## alpha-Sn(311), 12.0 Å film, hydrogen-capped
DFT (PBE) results
electron affinity: 4.47 eV

## β-Si$_{3}$N$_{4}$(0001), 7.3 Å film
r2SCAN meta-GGA results
electron affinity: 3.71 eV
experimental value: Si3N4 (amorphous): electron affinity = 2.1 eV

## PbSrCl$_{4}$, (11$\bar{2}$0)-cut slab, about 8 Å thick ({110} on the underlying cubic axes)
PBE0@PBE results
electron affinity: 2.13 eV

## cinnabar HgTe(10$\bar{1}$0), 11.0 Å film
DFT (PBE) results
electron affinity: 4.21 eV
experimental value: HgTe (F-43m): electron affinity = 5.5 eV

## Sn2Ge4Se3Te3 (Cm), (010) surface, 12.5 Å film
HSE06@PBE results
electron affinity: 3.88 eV

## Cd$_{2}$AsCl(11$\bar{2}$0) (No. 160), 8.8 Å film
PBE+D3(BJ) results
electron affinity: 4.17 eV

## MgKAs(11$\bar{2}$0) (No. 186), 4.5 Å film
HSE06@PBE results
electron affinity: 1.83 eV

## In$_{2}$NP(11$\bar{2}$0) (No. 156), 3.9 Å film
HSE06 hybrid DFT results
electron affinity: 3.49 eV